| compound | symmetry | case | method | result |
|---|---|---|---|---|
| PtPd₂Zn₆ | C2/m | biaxially strained by -1.5% in the (001) plane | r2SCAN | density of states N(E) averaged over approximately E_F ± 0.2 eV 0.247 states/eV per atom; ΔE vs. the undeformed cell 1.730 meV atom⁻¹; average in-plane stress (tensile positive) -1.299 GPa |
| delta-WN | P-6m2 | - | OFR2 | density of states N(E) averaged over approximately E_F ± 0.2 eV 0.511 states/eV per atom; average Fermi velocity 7.084 10⁵ m/s |
| CeRuSbO | P4/nmm | with the lattice vectors of CeRuAsO | MS1 | density of states N(E) averaged over approximately E_F ± 0.2 eV 0.786 states/eV per atom; electron spin polarization in an energy window around E_F 55.72 %; max. atomic spin moment m_s 0.603 μ_B |
| Mg₂Ti₄CN | P-3m1 | -1% [0001] uniaxial strain | WC | density of states N(E) averaged over approximately E_F ± 0.2 eV 0.720 states/eV per atom |
| FePd₂Rh | I-4m2 | - | PBEsol | density of states N(E) averaged over approximately E_F ± 0.2 eV 1.291 states/eV per atom; average Fermi velocity 2.480 10⁵ m/s; electron spin polarization in an energy window around E_F 6.21 %; max. atomic spin moment m_s 3.059 μ_B; MAE per atom (> 0 for easy axis) -0.191 meV atom⁻¹; magnetocrystalline anisotropy energy density (positive for an easy axis) -2.237 MJ/m³ |
| LaY₃Co₂In₂ | Cm | biaxially strained by +2% in the (001) plane | PBEsol | density of states N(E) averaged over approximately E_F ± 0.2 eV 0.708 states/eV per atom; ΔE vs. the undeformed cell 5.519 meV atom⁻¹; average in-plane stress (tensile positive) 1.937 GPa |
| NbAg₃ | Fm-3m | - | WC | density of states N(E) averaged over approximately E_F ± 0.2 eV 0.438 states/eV per atom; average Fermi velocity 3.958 10⁵ m/s |
| LaZn₄ | Cmcm | applied [001]–[100] shear of +1.8% | vdW-DF | density of states N(E) averaged over approximately E_F ± 0.2 eV 0.624 states/eV per atom |